compound, system, method, remark, conduction band energy at the Γ point with respect to the CBM in the pristine host [eV], doping-induced change in the conduction valley offset E_Γ − E_c [eV], E_c(0.81 ΓX) − E_CBM in the undoped host [eV], doping-induced shift of the conduction band valley at 0.81 of the way from Γ to X relative to the band edge [eV]
"B-doped Ge (Fd-3m, 3.12 at.% substitutional B, 1.4×10²¹ cm⁻³)", "periodic array of neutral dopants, at the undoped r2SCAN lattice, no spin-orbit coupling, conduction band edge taken at L", LAK on r²SCAN geometries, not checked against measurements, 0.032, -0.025, 0.301, 0.032